Relaxed structures from a DFT study of Nb on Si's site at the Si core of the Frank partial of vacancy type in SiC (P63mc)

They can include metastable forms and reference structures, such as a clean host or a free molecule. Learned potentials proposed many of the starting structures, and made any amorphous part.

The defect in the perfect supercell (C384NbSi383, charge -1, net moment 2 μB), relaxed in r2SCAN:
768
Lattice="15.992 -20.1532 0 15.992 20.1532 0 0 0 12.3107" pbc="T T T"
C 15.991 -18.206 0
Si 17.754 -17.646 0
C 17.78 -15.734 0
Si 15.991 -15.131 0
C 10.66 -13.227 0
C 15.992 -13.23 0
C 21.324 -13.226 0
Si 14.216 -12.6 0
Si 19.545 -12.598 0
C 8.884 -10.702 0
C 14.215 -10.702 0
C 19.546 -10.701 0
Si 10.662 -10.078 0
Si 15.992 -10.08 0
Si 21.322 -10.079 0
C 10.662 -8.189 0
C 15.992 -8.189 0
C 21.322 -8.189 0
Si 7.109 -7.558 0
Si 12.439 -7.559 0
Si 17.769 -7.559 0
Si 23.099 -7.558 0
C 7.112 -5.664 0
C 12.441 -5.664 0
C 17.769 -5.664 0
C 23.097 -5.664 0
Si 5.334 -5.039 0
Si 10.664 -5.04 0
Si 15.993 -5.04 0
Si 21.322 -5.04 0
Si 26.652 -5.037 0
C 5.338 -3.152 0
C 10.666 -3.151 0
C 15.992 -3.151 0
C 21.319 -3.151 0
C 26.646 -3.149 0
Si 3.553 -2.521 0
Si 8.889 -2.52 0
Si 14.216 -2.52 0
Si 19.544 -2.52 0
Si 24.871 -2.518 0
C 29.932 -0.697 0
C 3.559 -0.626 0
C 8.893 -0.625 0
C 14.217 -0.625 0
C 19.541 -0.625 0
C 24.859 -0.625 0
Si 5.335 -0.002 0
Si 10.666 -0.001 0
Si 15.992 -0.001 0
Si 21.318 -0.001 0
Si 26.639 -0.005 0
C 5.337 1.888 0
C 10.666 1.888 0
C 15.992 1.888 0
C 21.319 1.888 0
C 26.646 1.887 0
Si 7.11 2.518 0
Si 12.44 2.519 0
Si 17.769 2.519 0
Si 23.097 2.518 0
Si 28.429 2.516 0
C 7.112 4.414 0
C 12.44 4.414 0
C 17.769 4.414 0
C 23.097 4.414 0
C 28.428 4.415 0
Si 5.332 5.037 0
Si 10.663 5.038 0
Si 15.992 5.039 0
Si 21.322 5.037 0
Si 26.655 5.035 0
C 10.662 6.926 0
C 15.992 6.927 0
C 21.322 6.926 0
Si 8.885 7.557 0
Si 14.216 7.559 0
Si 19.546 7.558 0
Si 24.877 7.556 0
C 8.884 9.451 0
C 14.215 9.453 0
C 19.546 9.452 0
Si 10.661 10.076 0
Si 15.992 10.079 0
Si 21.324 10.075 0
C 10.66 11.963 0
C 15.992 11.966 0
C 21.325 11.961 0
Si 12.436 12.597 0
Si 17.765 12.605 0
C 12.434 14.487 0
C 17.765 14.502 0
Si 15.991 15.158 0
C 15.991 17.081 0
Si 14.146 17.631 0
Nb 15.987 19.884 -0.001
Si 15.109 -17.644 1.524
C 15.096 -15.733 1.548
Si 13.327 -15.117 1.54
Si 18.658 -15.118 1.536
C 13.324 -13.225 1.539
C 18.659 -13.225 1.54
Si 11.55 -12.597 1.538
Si 16.88 -12.6 1.538
C 11.549 -10.701 1.539
C 16.881 -10.702 1.538
C 22.211 -10.702 1.539
Si 7.997 -10.078 1.539
Si 13.327 -10.079 1.538
Si 18.657 -10.08 1.539
C 7.998 -8.19 1.539
C 13.327 -8.189 1.539
C 18.657 -8.19 1.539
C 23.987 -8.19 1.539
Si 9.774 -7.558 1.539
Si 15.104 -7.559 1.538
Si 20.434 -7.559 1.539
Si 25.764 -7.558 1.539
C 9.776 -5.664 1.539
C 15.105 -5.664 1.539
C 20.433 -5.664 1.538
C 25.762 -5.664 1.539
Si 7.999 -5.039 1.539
Si 13.328 -5.04 1.539
Si 18.657 -5.04 1.538
Si 23.986 -5.039 1.539
C 2.689 -3.17 1.543
C 8.003 -3.152 1.539
C 13.329 -3.151 1.538
C 18.656 -3.151 1.538
C 23.982 -3.151 1.539
Si 6.224 -2.52 1.539
Si 11.553 -2.52 1.538
Si 16.88 -2.52 1.538
Si 22.207 -2.52 1.539
Si 27.529 -2.517 1.546
C 6.231 -0.625 1.539
C 11.555 -0.625 1.538
C 16.879 -0.625 1.538
C 22.201 -0.625 1.539
Si 8.003 -0.001 1.538
Si 13.329 -0.001 1.538
Si 18.655 -0.001 1.538
Si 23.979 -0.002 1.541
Si 29.261 0.002 1.55
C 2.675 1.891 1.543
C 8.002 1.888 1.539
C 13.329 1.888 1.538
C 18.656 1.888 1.538
C 23.982 1.888 1.539
C 29.307 1.892 1.543
Si 4.445 2.52 1.54
Si 9.776 2.519 1.539
Si 15.105 2.519 1.538
Si 20.433 2.519 1.538
Si 25.762 2.517 1.539
C 4.448 4.416 1.54
C 9.776 4.414 1.539
C 15.105 4.414 1.538
C 20.433 4.414 1.538
C 25.762 4.414 1.539
Si 7.998 5.037 1.539
Si 13.328 5.038 1.538
Si 18.657 5.038 1.538
Si 23.988 5.037 1.538
C 7.997 6.926 1.539
C 13.327 6.926 1.538
C 18.657 6.927 1.538
C 23.987 6.926 1.539
Si 6.219 7.556 1.539
Si 11.55 7.558 1.538
Si 16.881 7.559 1.538
Si 22.211 7.557 1.539
C 11.55 9.452 1.539
C 16.881 9.453 1.538
C 22.211 9.451 1.539
Si 7.995 10.075 1.539
Si 13.327 10.078 1.539
Si 18.657 10.079 1.538
C 13.327 11.966 1.539
C 18.657 11.967 1.537
Si 15.105 12.604 1.535
Si 20.437 12.594 1.538
C 15.104 14.501 1.535
C 20.442 14.483 1.539
Si 13.319 15.11 1.545
Si 18.666 15.11 1.54
C 29.299 -3.171 1.554
C 27.486 -0.626 1.566
Si 2.705 0.002 1.576
Si 16.913 17.631 1.593
C 1.025 -0.697 1.762
C 15.991 -18.261 3.084
Si 17.768 -17.638 3.075
C 17.769 -15.738 3.077
Si 15.989 -15.117 3.076
C 10.659 -13.226 3.078
C 15.993 -13.224 3.079
C 21.324 -13.227 3.078
Si 14.216 -12.598 3.077
Si 19.546 -12.597 3.078
C 8.884 -10.701 3.078
C 14.215 -10.701 3.078
C 19.546 -10.701 3.078
Si 10.662 -10.078 3.077
Si 15.992 -10.08 3.077
Si 21.322 -10.079 3.078
C 10.662 -8.189 3.078
C 15.992 -8.189 3.077
C 21.322 -8.189 3.078
Si 7.109 -7.558 3.078
Si 12.439 -7.559 3.077
Si 17.769 -7.559 3.077
Si 23.099 -7.558 3.077
C 7.113 -5.665 3.078
C 12.441 -5.664 3.078
C 17.769 -5.664 3.077
C 23.097 -5.664 3.078
Si 5.335 -5.04 3.078
Si 10.664 -5.04 3.078
Si 15.993 -5.04 3.077
Si 21.321 -5.04 3.078
Si 26.65 -5.04 3.08
C 5.343 -3.154 3.08
C 10.667 -3.151 3.078
C 15.992 -3.151 3.077
C 21.318 -3.151 3.078
C 26.641 -3.155 3.083
Si 3.567 -2.517 3.081
Si 8.89 -2.52 3.078
Si 14.217 -2.52 3.077
Si 19.543 -2.52 3.078
Si 24.868 -2.52 3.081
C 3.607 -0.626 3.103
C 8.894 -0.625 3.077
C 14.217 -0.625 3.077
C 19.541 -0.625 3.078
C 24.852 -0.625 3.087
C 30.206 -0.625 3.072
Si 0.016 0.003 3.119
Si 5.358 0 3.089
Si 10.667 -0.001 3.077
Si 15.992 -0.001 3.077
Si 21.317 -0.001 3.078
Si 26.625 0 3.09
C 5.342 1.89 3.079
C 10.666 1.888 3.077
C 15.992 1.888 3.077
C 21.318 1.888 3.078
C 26.643 1.89 3.082
Si 7.113 2.52 3.079
Si 12.441 2.519 3.077
Si 17.768 2.519 3.077
Si 23.096 2.519 3.078
Si 28.426 2.52 3.077
C 7.112 4.415 3.078
C 12.441 4.414 3.077
C 17.769 4.414 3.077
C 23.097 4.414 3.078
C 28.425 4.416 3.08
Si 5.332 5.036 3.078
Si 10.663 5.038 3.077
Si 15.993 5.038 3.077
Si 21.322 5.038 3.077
Si 26.652 5.037 3.078
C 10.662 6.926 3.077
C 15.992 6.926 3.077
C 21.321 6.926 3.078
Si 8.885 7.557 3.077
Si 14.215 7.558 3.077
Si 19.546 7.559 3.077
Si 24.876 7.557 3.077
C 8.884 9.451 3.077
C 14.215 9.452 3.077
C 19.546 9.453 3.077
Si 10.661 10.075 3.078
Si 15.992 10.079 3.076
Si 21.323 10.076 3.078
C 10.659 11.962 3.078
C 15.991 11.966 3.076
C 21.324 11.963 3.078
Si 12.436 12.593 3.079
Si 17.769 12.597 3.078
C 12.432 14.482 3.082
C 17.77 14.487 3.078
Si 15.988 15.11 3.084
C 15.985 16.983 3.095
Si 14.215 17.632 3.073
Si 15.102 -17.632 4.615
C 15.1 -15.735 4.618
Si 13.325 -15.116 4.617
Si 18.656 -15.119 4.615
C 13.326 -13.225 4.617
C 18.658 -13.227 4.617
Si 11.55 -12.597 4.616
Si 16.881 -12.597 4.616
C 11.55 -10.701 4.616
C 16.881 -10.701 4.617
C 22.211 -10.702 4.617
Si 7.996 -10.078 4.616
Si 13.327 -10.079 4.616
Si 18.657 -10.079 4.617
C 7.997 -8.19 4.617
C 13.327 -8.189 4.616
C 18.657 -8.189 4.616
C 23.986 -8.19 4.616
Si 9.774 -7.559 4.617
Si 15.104 -7.559 4.616
Si 20.433 -7.559 4.616
Si 25.763 -7.559 4.617
C 9.777 -5.664 4.617
C 15.105 -5.664 4.616
C 20.432 -5.664 4.616
C 25.76 -5.666 4.617
Si 8 -5.04 4.617
Si 13.329 -5.04 4.616
Si 18.657 -5.04 4.616
Si 23.985 -5.04 4.617
C 8.005 -3.152 4.617
C 13.33 -3.151 4.616
C 18.655 -3.151 4.616
C 23.979 -3.153 4.618
C 29.314 -3.152 4.617
C 2.668 -3.148 4.617
Si 6.229 -2.519 4.618
Si 11.554 -2.52 4.616
Si 16.88 -2.52 4.616
Si 22.205 -2.52 4.618
Si 27.537 -2.52 4.617
C 6.245 -0.625 4.624
C 11.557 -0.625 4.615
C 16.878 -0.625 4.616
C 22.199 -0.625 4.619
C 27.532 -0.625 4.618
Si 2.673 -0.005 4.62
Si 8.011 -0.001 4.62
Si 13.33 -0.001 4.616
Si 18.654 -0.001 4.616
Si 23.974 -0.001 4.621
Si 29.316 -0.002 4.614
C 2.669 1.886 4.617
C 8.005 1.888 4.617
C 13.33 1.888 4.616
C 18.655 1.888 4.616
C 23.98 1.889 4.618
C 29.314 1.889 4.617
Si 4.444 2.516 4.616
Si 9.778 2.519 4.617
Si 15.105 2.519 4.616
Si 20.432 2.519 4.616
Si 25.76 2.521 4.618
C 4.444 4.413 4.616
C 9.777 4.414 4.617
C 15.105 4.414 4.616
C 20.432 4.414 4.616
C 25.76 4.416 4.617
Si 7.998 5.037 4.617
Si 13.328 5.038 4.616
Si 18.657 5.038 4.616
Si 23.986 5.038 4.617
C 7.998 6.926 4.617
C 13.328 6.926 4.616
C 18.657 6.927 4.616
C 23.986 6.927 4.616
Si 6.219 7.556 4.617
Si 11.55 7.557 4.616
Si 16.88 7.558 4.616
Si 22.211 7.557 4.616
C 11.549 9.45 4.616
C 16.88 9.452 4.615
C 22.211 9.452 4.617
Si 7.995 10.075 4.616
Si 13.326 10.075 4.617
Si 18.657 10.077 4.616
C 13.325 11.96 4.617
C 18.658 11.964 4.617
Si 15.101 12.593 4.617
Si 20.435 12.597 4.616
C 15.098 14.481 4.619
C 20.436 14.49 4.616
Si 13.323 15.114 4.617
Si 18.657 15.118 4.616
Si 16.877 17.637 4.622
C 0.891 -0.625 4.652
C 15.988 -18.261 6.155
Si 17.768 -17.638 6.155
C 17.769 -15.74 6.155
Si 15.99 -15.117 6.155
C 10.66 -13.226 6.155
C 15.993 -13.226 6.155
C 21.324 -13.228 6.155
Si 14.216 -12.597 6.155
Si 19.545 -12.598 6.155
C 8.884 -10.701 6.155
C 14.215 -10.701 6.155
C 19.546 -10.702 6.155
Si 10.662 -10.078 6.155
Si 15.993 -10.079 6.155
Si 21.322 -10.079 6.155
C 10.663 -8.189 6.155
C 15.992 -8.189 6.155
C 21.321 -8.19 6.155
Si 7.109 -7.557 6.155
Si 12.44 -7.559 6.155
Si 17.769 -7.559 6.155
Si 23.098 -7.559 6.155
C 7.111 -5.664 6.155
C 12.441 -5.664 6.155
C 17.769 -5.664 6.155
C 23.095 -5.665 6.155
Si 5.333 -5.037 6.155
Si 10.665 -5.04 6.155
Si 15.993 -5.04 6.155
Si 21.32 -5.04 6.155
Si 26.65 -5.039 6.155
C 5.337 -3.15 6.155
C 10.669 -3.152 6.155
C 15.992 -3.151 6.155
C 21.316 -3.152 6.155
C 26.646 -3.152 6.155
Si 3.558 -2.517 6.155
Si 8.893 -2.52 6.155
Si 14.217 -2.52 6.155
Si 19.542 -2.52 6.155
Si 24.871 -2.52 6.155
C 3.569 -0.625 6.155
C 8.902 -0.625 6.155
C 14.217 -0.625 6.155
C 19.538 -0.625 6.155
C 24.867 -0.625 6.155
C 30.202 -0.625 6.155
Si -0.001 0.001 6.155
Si 5.343 -0.003 6.155
Si 10.671 -0.001 6.155
Si 15.992 -0.001 6.155
Si 21.313 -0.001 6.155
Si 26.648 -0.001 6.155
C 5.337 1.887 6.155
C 10.668 1.888 6.155
C 15.992 1.888 6.155
C 21.317 1.888 6.155
C 26.647 1.889 6.155
Si 7.112 2.518 6.155
Si 12.442 2.519 6.155
Si 17.768 2.519 6.155
Si 23.094 2.52 6.155
Si 28.428 2.518 6.155
C 7.111 4.414 6.155
C 12.441 4.414 6.155
C 17.769 4.414 6.155
C 23.095 4.415 6.155
C 28.426 4.415 6.155
Si 5.33 5.035 6.155
Si 10.664 5.037 6.155
Si 15.993 5.038 6.155
Si 21.321 5.038 6.155
Si 26.652 5.037 6.155
C 10.663 6.926 6.155
C 15.992 6.926 6.155
C 21.321 6.927 6.155
Si 8.885 7.557 6.155
Si 14.215 7.557 6.155
Si 19.545 7.558 6.155
Si 24.876 7.557 6.155
C 14.215 9.45 6.155
C 8.884 9.451 6.155
C 19.546 9.452 6.155
Si 10.661 10.075 6.155
Si 15.992 10.075 6.155
Si 21.323 10.077 6.155
C 10.66 11.962 6.155
C 15.992 11.961 6.155
C 21.324 11.964 6.155
Si 12.437 12.595 6.155
Si 17.769 12.597 6.155
C 12.434 14.488 6.155
C 17.768 14.49 6.155
Si 15.988 15.113 6.155
C 15.988 16.996 6.155
Si 14.212 17.633 6.155
Si 15.103 -17.632 7.696
C 15.1 -15.735 7.692
Si 13.325 -15.116 7.694
Si 18.656 -15.119 7.695
C 13.326 -13.225 7.694
C 18.658 -13.227 7.694
Si 11.55 -12.597 7.694
Si 16.881 -12.597 7.694
C 11.55 -10.701 7.694
C 16.881 -10.701 7.694
C 22.211 -10.702 7.694
Si 7.996 -10.078 7.694
Si 13.327 -10.079 7.694
Si 18.657 -10.079 7.694
C 7.997 -8.19 7.694
C 13.328 -8.189 7.694
C 18.657 -8.189 7.694
C 23.986 -8.19 7.694
Si 9.774 -7.559 7.694
Si 15.104 -7.559 7.694
Si 20.433 -7.559 7.694
Si 25.763 -7.559 7.693
C 9.777 -5.664 7.694
C 15.105 -5.664 7.694
C 20.432 -5.664 7.694
C 25.76 -5.666 7.693
Si 8 -5.04 7.694
Si 13.329 -5.04 7.694
Si 18.657 -5.04 7.694
Si 23.985 -5.04 7.693
C 8.005 -3.152 7.693
C 13.33 -3.151 7.694
C 18.655 -3.151 7.694
C 23.979 -3.153 7.692
C 29.314 -3.152 7.694
C 2.668 -3.148 7.694
Si 6.229 -2.519 7.693
Si 11.554 -2.52 7.694
Si 16.88 -2.52 7.694
Si 22.205 -2.52 7.693
Si 27.537 -2.52 7.693
C 0.891 -0.626 7.658
C 6.245 -0.625 7.686
C 11.557 -0.625 7.695
C 16.878 -0.625 7.694
C 22.199 -0.625 7.691
C 27.532 -0.625 7.692
Si 2.673 -0.005 7.691
Si 8.011 -0.001 7.69
Si 13.33 -0.001 7.695
Si 18.654 -0.001 7.694
Si 23.974 -0.001 7.689
Si 29.316 -0.002 7.697
C 2.669 1.886 7.693
C 8.005 1.888 7.693
C 13.33 1.888 7.694
C 18.655 1.888 7.694
C 23.98 1.889 7.692
C 29.314 1.889 7.694
Si 4.444 2.516 7.694
Si 9.778 2.519 7.693
Si 15.105 2.519 7.694
Si 20.432 2.519 7.694
Si 25.76 2.521 7.692
C 4.444 4.413 7.694
C 9.777 4.414 7.694
C 15.105 4.414 7.694
C 20.432 4.414 7.694
C 25.76 4.416 7.693
Si 7.998 5.037 7.694
Si 13.328 5.038 7.694
Si 18.657 5.038 7.694
Si 23.986 5.038 7.694
C 7.998 6.926 7.694
C 13.328 6.926 7.694
C 18.657 6.927 7.694
C 23.986 6.927 7.694
Si 6.219 7.556 7.694
Si 11.55 7.557 7.694
Si 16.88 7.559 7.694
Si 22.211 7.557 7.694
C 11.549 9.45 7.694
C 16.88 9.452 7.695
C 22.211 9.452 7.694
Si 7.995 10.075 7.694
Si 13.326 10.075 7.693
Si 18.657 10.077 7.694
C 13.325 11.96 7.693
C 18.658 11.964 7.694
Si 15.101 12.593 7.693
Si 20.435 12.597 7.694
C 15.099 14.481 7.691
C 20.436 14.49 7.694
Si 13.323 15.114 7.693
Si 18.657 15.118 7.694
Si 16.877 17.636 7.688
C 15.991 -18.261 9.227
Si 17.768 -17.638 9.235
C 17.769 -15.738 9.233
Si 15.989 -15.117 9.234
C 10.659 -13.226 9.233
C 15.993 -13.224 9.231
C 21.324 -13.227 9.232
Si 14.216 -12.598 9.233
Si 19.546 -12.597 9.233
C 8.884 -10.701 9.233
C 14.215 -10.701 9.233
C 19.546 -10.701 9.232
Si 10.662 -10.078 9.233
Si 15.992 -10.08 9.233
Si 21.322 -10.079 9.233
C 10.662 -8.189 9.233
C 15.992 -8.189 9.233
C 21.322 -8.189 9.233
Si 7.109 -7.558 9.233
Si 12.439 -7.559 9.233
Si 17.769 -7.559 9.233
Si 23.099 -7.558 9.233
C 7.113 -5.665 9.232
C 12.441 -5.664 9.233
C 17.769 -5.664 9.233
C 23.097 -5.664 9.233
Si 5.335 -5.04 9.233
Si 10.664 -5.04 9.233
Si 15.993 -5.04 9.233
Si 21.321 -5.04 9.233
Si 26.65 -5.04 9.23
C 5.343 -3.154 9.23
C 10.667 -3.151 9.233
C 15.992 -3.151 9.233
C 21.318 -3.151 9.232
C 26.641 -3.155 9.227
Si 3.567 -2.517 9.23
Si 8.89 -2.52 9.233
Si 14.217 -2.52 9.233
Si 19.543 -2.52 9.233
Si 24.868 -2.52 9.229
C 3.607 -0.626 9.207
C 8.893 -0.625 9.233
C 14.217 -0.625 9.233
C 19.541 -0.625 9.233
C 24.852 -0.625 9.223
C 30.206 -0.625 9.238
Si 0.016 0.003 9.192
Si 5.358 0 9.221
Si 10.667 -0.001 9.233
Si 15.992 -0.001 9.233
Si 21.317 -0.001 9.232
Si 26.625 0 9.22
C 5.342 1.89 9.231
C 10.666 1.888 9.233
C 15.992 1.888 9.233
C 21.318 1.888 9.232
C 26.643 1.89 9.228
Si 7.113 2.52 9.232
Si 12.441 2.519 9.233
Si 17.768 2.519 9.233
Si 23.096 2.519 9.232
Si 28.426 2.52 9.233
C 7.112 4.415 9.232
C 12.441 4.414 9.233
C 17.769 4.414 9.233
C 23.097 4.414 9.233
C 28.425 4.416 9.23
Si 5.332 5.036 9.233
Si 10.663 5.037 9.233
Si 15.993 5.038 9.233
Si 21.322 5.038 9.233
Si 26.652 5.037 9.232
C 10.662 6.926 9.233
C 15.992 6.926 9.233
C 21.321 6.926 9.233
Si 8.885 7.557 9.233
Si 14.215 7.558 9.233
Si 19.546 7.559 9.233
Si 24.876 7.557 9.233
C 8.884 9.451 9.233
C 14.215 9.452 9.233
C 19.546 9.453 9.233
Si 10.661 10.075 9.233
Si 15.992 10.079 9.234
Si 21.323 10.076 9.232
C 10.659 11.962 9.233
C 15.991 11.966 9.234
C 21.324 11.963 9.232
Si 12.436 12.593 9.231
Si 17.769 12.597 9.232
C 12.432 14.482 9.228
C 17.77 14.487 9.232
Si 15.988 15.11 9.226
C 15.985 16.982 9.215
Si 14.215 17.632 9.237
C 1.026 -0.697 10.548
C 27.486 -0.626 10.744
Si 2.706 0.002 10.734
Si 16.914 17.631 10.717
Si 15.109 -17.645 10.786
C 15.096 -15.733 10.763
Si 13.328 -15.117 10.77
Si 18.658 -15.118 10.774
C 13.324 -13.225 10.771
C 18.659 -13.225 10.77
Si 11.55 -12.597 10.772
Si 16.88 -12.6 10.773
C 11.549 -10.701 10.772
C 16.881 -10.702 10.772
C 22.211 -10.702 10.771
Si 7.997 -10.078 10.772
Si 13.327 -10.079 10.772
Si 18.657 -10.08 10.772
C 7.998 -8.19 10.771
C 13.327 -8.189 10.772
C 18.657 -8.19 10.772
C 23.987 -8.19 10.772
Si 9.774 -7.558 10.772
Si 15.104 -7.559 10.772
Si 20.434 -7.559 10.772
Si 25.764 -7.558 10.772
C 9.776 -5.664 10.771
C 15.105 -5.664 10.772
C 20.433 -5.664 10.772
C 25.762 -5.664 10.771
Si 7.999 -5.039 10.771
Si 13.328 -5.04 10.772
Si 18.657 -5.04 10.772
Si 23.986 -5.039 10.771
C 2.689 -3.17 10.767
C 8.003 -3.152 10.771
C 13.329 -3.151 10.772
C 18.656 -3.151 10.772
C 23.982 -3.151 10.771
C 29.299 -3.171 10.756
Si 6.224 -2.52 10.771
Si 11.553 -2.52 10.772
Si 16.88 -2.52 10.772
Si 22.207 -2.52 10.771
Si 27.529 -2.517 10.764
C 6.231 -0.625 10.771
C 11.555 -0.625 10.772
C 16.879 -0.625 10.772
C 22.201 -0.625 10.771
Si 8.003 -0.001 10.772
Si 13.329 -0.001 10.772
Si 18.655 -0.001 10.772
Si 23.979 -0.002 10.77
Si 29.261 0.002 10.761
C 2.675 1.891 10.768
C 8.002 1.888 10.771
C 13.329 1.888 10.772
C 18.656 1.888 10.772
C 23.982 1.888 10.771
C 29.307 1.892 10.768
Si 4.445 2.519 10.771
Si 9.776 2.519 10.772
Si 15.105 2.519 10.772
Si 20.433 2.519 10.772
Si 25.762 2.517 10.771
C 4.448 4.416 10.771
C 9.776 4.414 10.772
C 15.105 4.414 10.772
C 20.433 4.414 10.772
C 25.762 4.414 10.771
Si 7.998 5.037 10.772
Si 13.328 5.038 10.772
Si 18.657 5.038 10.772
Si 23.988 5.037 10.772
C 7.997 6.926 10.772
C 13.327 6.926 10.772
C 18.657 6.927 10.772
C 23.987 6.926 10.771
Si 6.219 7.556 10.771
Si 11.55 7.558 10.772
Si 16.881 7.559 10.772
Si 22.211 7.557 10.771
C 11.55 9.452 10.772
C 16.881 9.453 10.772
C 22.211 9.451 10.771
Si 7.995 10.075 10.772
Si 13.327 10.078 10.771
Si 18.657 10.079 10.773
C 13.327 11.966 10.771
C 18.657 11.967 10.773
Si 15.105 12.604 10.775
Si 20.437 12.594 10.772
C 15.104 14.501 10.775
C 20.442 14.483 10.772
Si 13.319 15.11 10.766
Si 18.666 15.11 10.77
